Calculated properties

| compound | space group | case | method | computed band gap [eV] |
|---|---|---|---|---|
| scheelite-type hafnium germanate (1 0 1) | - | slab thickness = 13.2 Å | DFT-PBEsol | 3.42 |
| InTeS2 | R-3m | - | HSEsol | 0.00 |
| InGa3AlP3As2 | C222 | - | hybrid DFT (HSE06) | 2.01 |
| Bi$_2$OSr$_4$ | No. 139 | - | MS-PBEl | 1.02 |
| Al$_6$CuRu$_3$ (0 1 0) | No. 38 | slab thickness = 8.7 Å | DFT-PBEsol | 0.00 |
| GaGe$_4$Ni$_2$Sc$_4$ (1 1 0) | No. 12 | slab thickness = 11.4 Å | HSE12s | 0.00 |
| MgZr3Pt2PdIn2 | Amm2 | - | v2-sregTM | 0.00 |
| CuNi$_2$P$_3$V$_{18}$ | No. 143 | - | hybrid DFT (HSE06) | 0.00 |